Simulation summary

At the DFT-r2SCAN level, GdPt2Sn (space group P63/mmc) shows a bare intraband plasma frequency ħω_p of 4.87 eV, a lowest of the three principal unscreened plasma energies of 3.38 eV, a lowest plasmon energy of 13.35 eV, a plasmonic figure of merit −ε′/ε″ at 633 nm of 0.20, a solar energy absorption of an opaque layer of 44 % and a luminous transmittance of a 10 nm thick film of 43 %.